DFT-r2SCAN run on PdTeS (Pc) finished: net magnetic moment μ = 0.00 μB per atom
DFT-r2SCAN run on ZrPd2Zn intermetallic (Pmmn) finished: net magnetic moment μ = 0.00 μB per atom
DFT-r2SCAN run on titanium aluminum silicide Ti2Al5Si (I-4m2) finished: net magnetic moment μ = 0.00 μB per atom
r2SCAN+U run on copper manganese oxide Cu3MnO4 (C2/m) finished: net magnetic moment μ = 0.00 μB per atom
r2SCAN+U+rVV10 run on VO(OH) (P-1) finished: net magnetic moment μ = 0.00 μB per atom
DFT-r2SCAN run on CsAl(CO3)2 (R-3c) finished: net magnetic moment μ = 0.00 μB per atom
DFT-r2SCAN run on cesium iridium fluoride CsIrF6 (I-4m2) (remark: the magnetic order is undecided) finished: net magnetic moment μ = 0.00 μB per atom
DFT-r2SCAN run on LiGaS2 (I-42d) finished: net magnetic moment μ = 0.00 μB per atom
DFT-r2SCAN run on SrLaCuPtO6 (R3) finished: net magnetic moment μ = 0.20 μB per atom
r2SCAN+U run on titanium technetium oxide TiTcO4 (P2/c) finished: net magnetic moment μ = 0.00 μB per atom
DFT-r2SCAN run on lithium nickel iron oxide Li4NiFe3O8 (C2) finished: net magnetic moment μ = 0.00 μB per atom
r2SCAN+U run on cobalt scandium fluoride CoScF6 (P21/c) finished: net magnetic moment μ = 0.00 μB per atom
r2SCAN+rVV10 run on HgIrTe2Cl (Pc) finished: net magnetic moment μ = 0.00 μB per atom
DFT-r2SCAN run on Sr2Cu2O5 (Pmmm) finished: net magnetic moment μ = 0.00 μB per atom
DFT-r2SCAN run on silver palladium bromide Ag2PdBr6 (Fddd) finished: net magnetic moment μ = 0.00 μB per atom
r2SCAN+rVV10 run on silver copper chloride AgCuCl2 (P3m1) finished: net magnetic moment μ = 0.00 μB per atom